Lu2Se3 [Pbcn, No. 60] by DFT-HSE06 => theoretical direct band gap 2.70 eV
Zn3RhRuSr [P6/mmm, No. 191] by DFT-r2SCAN => mass per unit volume 7.63 g/cc, E_coh 3.23 eV per atom, total density of states (TDOS) at EF 0.587 per eV per atom